Computed values

Sb<sub>2</sub>SSeI<sub>2</sub> (Pmn2<sub>1</sub>) was studied in PBE+D3(BJ), where its atomic volume equals 29.8 A^3/atom.

Within DFT (PBEsol), NaLiTeSe (P3m1) (superlattice period 2 + 2) is found to have a theoretical density of 3.921 g/cc, a nearest-neighbor distance averaged over all atoms of 2.810 Å, an a-axis lattice constant of 4.609 Å, a c-axis length of 10.89 Å, a mean interatomic distance between tellurium and its 7 nearest neighbouring atoms of 3.008 Å and a mean interatomic distance between selenium and its 7 nearest neighbouring atoms of 2.879 Å.

Within hybrid DFT (HSE06), a sheet of BiSbSTe2 is found to have a computed band-gap energy of 1.54 eV.

Within DFT (PBEsol), Ag<sub>2</sub>TaNbO<sub>6</sub> (R-3) (superlattice period 1 + 1) is found to have a directionally averaged hole effective mass (harmonic mean) of 1.625 m₀.